formula & case & functional & remark & result \\
\hline
reaction Mo((CH3)3CN)2(N(CH3)2)2* → Mo((CH3)3CN)(N(CH3)2)2* + (CH3)3CN* on Mo(321) precovered with 3.0 N(CH3)2 per nm² & 1.67 nm² of surface per periodic cell & harmonic transition-state theory on optB88-vdW//rev-vdW-DF2 & the same calculation in rev-vdW-DF2 missed its lab check on clean surfaces' barriers; the program warned about an electronic state; an adsorbed state may be short-lived; the saddle has no imaginary mode on a rigid slab; may be too fast, as any rise to the separated fragments isn't counted & log10 of the forward rate coefficient in s⁻¹ at 200 °C -12.4; log10 of the forward rate coefficient in s⁻¹ at 300 °C -9.4; log10 of the forward rate coefficient in s⁻¹ at 400 °C -7.3 \\
the reaction Ru(MeCp)2* → Ru(MeCp)* + (MeCp)* on Ru(0001) precovered with 7.5 O per nm² & 1.59 nm² cell & harmonic transition-state theory on optB88-vdW//rev-vdW-DF2 & the same calculation in rev-vdW-DF2 missed its lab check on clean surfaces' barriers; DFT didn't follow the whole path; may be too fast, as any rise to the separated fragments isn't counted & log10 of the forward rate coefficient in s⁻¹ at 200 °C -5.5; log10 of the forward rate coefficient in s⁻¹ at 300 °C -2.2; log10 of the forward rate coefficient in s⁻¹ at 400 °C 0.0; log10 of the probability of reaction per impinging gas molecule at 300 °C, provided the layer does not block it -7.5 \\
reaction AlH3(N(CH3)3)* → AlH2(N(CH3)3)* + H* on Rh(111) precovered with 1.3 hfac per nm² & 1.57 nm² cell, hfac: hexafluoroacetylacetonate & harmonic transition-state theory on rev-vdW-DF2 & this method missed its lab check on clean surfaces' barriers; it may split as it lands; may be too fast, as any rise to the separated fragments isn't counted & log10 of the forward rate coefficient in s⁻¹ at 200 °C 12.9; log10 of the forward rate coefficient in s⁻¹ at 300 °C 13.0; log10 of the forward rate coefficient in s⁻¹ at 400 °C 13.0 \\
the reaction Ir(EtCp)(chd)* + O* → Ir(cyclo[C(CHCH3)CHCHCHCH])(chd)* + OH* on Ir(111) precovered with 7.4 O per nm² & 1.61 nm² cell, chd: 1,3-cyclohexadiene & harmonic transition-state theory on optB88-vdW//rev-vdW-DF2 & the same calculation in rev-vdW-DF2 missed its lab check on clean surfaces' barriers; includes a transfer of charge that depends on the cell, and is probably overstated; an adsorbed state may be short-lived; may be too fast, as any rise to the separated fragments isn't counted & log10 of the forward rate constant in s⁻¹ at 200 °C, per site at unit coverages 3.2; log10 of the forward rate constant in s⁻¹ at 300 °C, per site at unit coverages 4.9; log10 of the forward rate constant in s⁻¹ at 400 °C, per site at unit coverages 6.1 \\